Simulation summary

Formula & System & Functional & d$_{min}$(H_molecule–Ru_surface) [Å] & Largest relative increase in intramolecular H–H bond length on adsorption [%] & net Bader charge on the adsorbed molecule [e] \\
\hline
pristine Ru(0001) & H2 adsorbed on a full inhibitor layer of aniline (bound by aniline → C6H6N* + ½ H2; 1.9 per nm²), slab cell with a surface area of 1.57 nm² & r2SCAN+rVV10 & 1.74 & 19 & -0.03 \\